Computed values

Br1 Cl1 Cs1 Hg1 I1 [P2₁/m, No. 11]
functional: HSE
remark: doubtful: the cell and its end members may not have kept one structure
ΔH_mix relative to CsHgBrI₂ (P21/m) and CsHgBrCl₂ (P21/m): -0.069 meV per atom

Br2 Cl3 Cs2 Hg2 I1 [Pm, No. 6]
functional: DFT-LDA
remark: doubtful: it includes the strain energy of another functional's geometry
ΔH_mix relative to CsHgBrI₂ (P21/m) and CsHgBrCl₂ (P21/m): 3.941 meV per atom